| formula | symmetry | case | method | remark | result |
|---|---|---|---|---|---|
| AlB2-type TiB2 | P6/mmm | - | HSE06 | - | density of states within about 0.2 eV of the Fermi energy 0.100 states/eV per atom |
| Li1 Mg2 Y3 | P4/mmm, No. 123 | - | optB86b-vdW | - | density of states within about 0.2 eV of the Fermi energy 1.212 states/eV per atom |
| Cu5 Ni1 Pt2 | I4/mmm, No. 139 | -1% biaxial strain in the (100) plane | EAM (force field) | without LO-TO splitting | highest Γ-point phonon frequency 292 cm⁻¹ |
| Cu4 Mg1 Y1 | F-43m, No. 216 | - | LDA | - | ΔHf -0.25 eV per atom |
| Na1 Rh1 S2 | R-3m, No. 166 | - | r2SCAN | - | theoretical E_gap 1.17 eV |
| C5 Nb1 Si4 | I-4m2, No. 119 | - | r2SCAN | - | c33 369.8 GPa; c44 124.9 GPa; Poisson's ratio (Voigt–Reuss–Hill average) 0.265; isotropic aggregate VP 9.733 km s⁻¹; transverse wave speed cT in a polycrystalline solid 5.505 km s⁻¹; Debye temperature (elastic) 816.7 K |
| TaSi | I41/amd | - | optB86b-vdW | - | density of states within about 0.2 eV of the Fermi energy 0.696 states/eV per atom; average electron speed at the Fermi level 4.754 10⁵ m/s |
| Al2Ti4O11 | P-1 | - | HSE06+D3(BJ) | - | V/N 13.1 Å3/atom |